We ran DFT-PBE on cadmium zirconate (CdZrO3) (R3c, no. 161) (+1.5% uniaxial strain along [1-100]) and found that its hole eff. mass (directional harmonic avg.) is 2.403 m_e.
We ran RPBE on Ga4Al2P5As (Cm, no. 8) (+1% biaxial strain in the (001) plane) and found that its hole eff. mass (directional harmonic avg.) is 0.266 m_e, its elastic strain energy is 1.851 meV/atom and its mean in-plane stress (negative in compression) is 1.367 GPa.
We ran vdW-DF-cx on ordered Sn0.5Si0.5O2 (P2, no. 3) (-1.2% biaxial strain in the (100) plane) and found that its hole eff. mass (directional harmonic avg.) is 5.284 m_e.
We ran DFT-PBEsol on ordered Al0.25Ga0.75P (P-43m, no. 215) and found that its hole eff. mass (directional harmonic avg.) is 0.244 m_e.
We ran DFT-PBE on ordered CdS0.75Se0.25 (R3m, no. 160) and found that its hole eff. mass (directional harmonic avg.) is 0.285 m_e.
We ran PBE+D3(BJ) on ordered Mo0.5W0.5S2 (C2/m, no. 12) and found that its hole eff. mass (directional harmonic avg.) is 0.681 m_e.
When 24R-silicon carbide (R3m, no. 160) (at 8 GPa) is calculated with DFT-PBE, the hole eff. mass (directional harmonic avg.) is 0.633 m_e. Measurements on SiC (6H, P63mc) find a hole mass of 1 m_e (p-type, Hall measurements).
We ran WC on ordered Hf0.5Zr0.5O2 (P-4m2, no. 115) (+3% uniaxial strain along [001], other dimensions held) and found that its hole eff. mass (directional harmonic avg.) is 1.304 m_e.
We ran DFT-PBE on ordered CuIn0.5Al0.5O2 (P-3m1, no. 164) (remark: doubtful) and found that its hole eff. mass (directional harmonic avg.) is 3.372 m_e.
When ordered W0.75Mo0.25Se1.5Te0.5 (Pmm2, no. 25) is calculated with optB88-vdW, the hole eff. mass (directional harmonic avg.) is 1.000 m_e.
We ran rev-vdW-DF2 on α-tin selenide (+1.2% biaxial strain in the (100) plane) and found that its hole eff. mass (directional harmonic avg.) is 0.287 m_e, its elastic strain energy is 1.925 meV/atom and its mean in-plane stress (negative in compression) is 0.930 GPa. Experimentally, unstrained SnSe (orthorhombic, distorted NaCl, Pnma) has a hole mass of 0.15 m_e.
We ran DFT (LDA) on ordered Ga0.5Al0.5P0.75Sb0.25 (Pm, no. 6) and found that its hole eff. mass (directional harmonic avg.) is 0.302 m_e, its Hill shear modulus is 46.48 GPa, its Hill-averaged Young's modulus is 116.6 GPa, its isotropic Poisson ratio (VRH) is 0.254 and its empirical Vickers hardness estimate is 7.018 GPa.
When sodium iron oxide (Na2FeO3) (Cmc21, no. 36) (+0.5% biaxial strain in the (001) plane) is calculated with LDA+U (remark: doubtful), the hole eff. mass (directional harmonic avg.) is 2.268 m_e.
We ran DFT-PBE on Ge2SiCN4O2 (P1, no. 1) and found that its hole eff. mass (directional harmonic avg.) is 1.617 m_e.
We ran DFT-PBE on lead strontium titanium oxide (PbSrTi2O6) (Fm-3m, no. 225) (remark: doubtful) and found that its hole eff. mass (directional harmonic avg.) is 1.581 m_e.
When MgCdSnGeO6 (R3) (+2% uniaxial strain along [1-100]) is calculated with DFT-r2SCAN, the hole eff. mass (directional harmonic avg.) is 1.957 m_e.
We ran DFT-r2SCAN on ordered Ta0.75Nb0.25NO (Cm, no. 8) (remark: doubtful) and found that its hole eff. mass (directional harmonic avg.) is 1.208 m_e.
When Ba2ZrTiO6 (P4/mmm) (-0.75% biaxial strain in the (001) plane) is calculated with DFT-PBE (remark: doubtful), the hole eff. mass (directional harmonic avg.) is 1.250 m_e.
We ran rVV10 on B2NP (Amm2, no. 38) (at 3 GPa) (remark: doubtful) and found that its hole eff. mass (directional harmonic avg.) is 0.487 m_e.
When rhombohedral AlBiO3 (R3c, no. 161) is calculated with DFT-PBEsol, the hole eff. mass (directional harmonic avg.) is 1.886 m_e.
When Hf2ZrS5Se (P3m1) (+0.75% biaxial strain in the (0001) plane) is calculated with r2SCAN+D3(BJ), the hole eff. mass (directional harmonic avg.) is 0.342 m_e, the elastic strain energy is 1.247 meV/atom and the mean in-plane stress (negative in compression) is 1.251 GPa.
We ran DFT-r2SCAN on ordered W0.5Mo0.5VO5 (P-4, no. 81) (remark: doubtful) and found that its hole eff. mass (directional harmonic avg.) is 2.825 m_e.
We ran DFT-PBEsol on aluminum bismuth iron oxide (AlBiFe2O6) (R3, no. 146) (-0.75% uniaxial strain along [0001]) and found that its hole eff. mass (directional harmonic avg.) is 1.601 m_e, its largest single-site spin moment (m_max) is 3.637 μ_B, its elastic strain energy is 0.356 meV/atom and its axial stress under uniaxial loading (tensile positive) is -1.190 GPa.
When Bi6Se2Te7 (C2/m, no. 12) is calculated with r2SCAN+rVV10, the hole eff. mass (directional harmonic avg.) is 0.205 m_e.
We ran AM05 on Ge2CO6 (C222, no. 21) (at 7.5 GPa) (remark: doubtful) and found that its hole eff. mass (directional harmonic avg.) is 2.696 m_e.
We ran mBJ on Cd3SO6 (P21/m, no. 11) (remark: doubtful) and found that its hole eff. mass (directional harmonic avg.) is 1.058 m_e.
When lead titanium tin oxide (Pb2TiSnO6) (P4mm, no. 99) is calculated with DFT-PBE, the hole eff. mass (directional harmonic avg.) is 0.545 m_e.
We ran DFT-r2SCAN on alpha-quartz silica (P3121, no. 152) (+2.4% biaxial strain in the (0001) plane) (remark: doubtful) and found that its hole eff. mass (directional harmonic avg.) is 3.481 m_e.
When bismuth aluminum oxide (BiAl3O6) (R3, no. 146) is calculated with DFT-PBEsol, the hole eff. mass (directional harmonic avg.) is 1.871 m_e.
We ran DFT-PBE on rutile titanium dioxide (+2.4% biaxial strain in the (110) plane, other dimensions held) and found that its hole eff. mass (directional harmonic avg.) is 3.514 m_e, its elastic strain energy is 20.99 meV/atom and its mean in-plane stress (negative in compression) is 12.55 GPa. Experiment gives unstrained TiO2 (anatase, I41/amd) a hole mass of 0.8 m_e.
When ordered Li2Si0.5Ge0.5O3 (Cm, no. 8) (-2.4% uniaxial strain along [001]) is calculated with DFT-PBEsol, the hole eff. mass (directional harmonic avg.) is 2.257 m_e, the elastic strain energy is 2.092 meV/atom and the axial stress under uniaxial loading (tensile positive) is -2.401 GPa.
When SnGeO4 (Pmn21) is calculated with PBE+U, the hole eff. mass (directional harmonic avg.) is 1.540 m_e.